| crystal | system | theory | remark | result |
|---|---|---|---|---|
| V_N near the Si<sub>3</sub>N<sub>4</sub>/GaN interface on the polar faces of GaN | 5.5 Å into amorphous Si<sub>3</sub>N<sub>4</sub> from interface 1 (Ga face, (0001), of GaN), site bonded to 3 Si | HSE06 hybrid DFT | one site in one model; includes a wider rearrangement of the stack; the defect moves or rebonds away from this site; not converged with the cell's size; this method missed its lab check | energy of the +1/-1 transition level relative to the valence-band edge of GaN 2.40 eV; E<sub>C</sub> − E<sub>t</sub> (+1/-1, GaN) 0.81 eV; thermodynamic transition level ε(+1/-1) relative to the valence band maximum of amorphous Si<sub>3</sub>N<sub>4</sub> 2.02 eV; trap depth below the conduction band of amorphous Si<sub>3</sub>N<sub>4</sub>, +1/-1 transition 2.42 eV |
| a Ga dangling bond (backed by three N) with added Cl near the interface of SiO2 on the polar faces of GaN | 0.7 Å into the GaN from interface 1, the Ga face, (0001), of GaN against SiO2 | HSE06 hybrid DFT | one site in one model; a lower structure may be missing; the passivant also bonds to other atoms; the passivant doesn't stay bonded at the defect; the defect moves or rebonds away from this site; this method missed its lab check | energy of the +2/0 transition level relative to the valence-band edge of GaN 0.19 eV |